DFT results

transition-state theory on r2SCAN+rVV10 (no better than guessing on published processes) run on bare cubic TaN(100), distorted versus amorphous SiO2 with 4.1 OH per nm², initial uptake of pentakis(dimethylamido)tantalum with no inhibitor, p_precursor = 10 Pa (remark: this method missed its lab check on sticking probabilities; first steps on ideal surfaces, not a film's selectivity; one patch of a glass that a learned potential made; the slab has a lower form; this approach missed its lab check on selectivity; uptake on TaN(100) may be too high) finished: base-10 logarithm of the TaN(100)-to-SiO2 uptake rate ratio at 150 °C = 0.0, base-10 logarithm of the TaN(100)-to-SiO2 uptake rate ratio at 250 °C = 0.0, base-10 logarithm of the TaN(100)-to-SiO2 uptake rate ratio at 350 °C = 0.0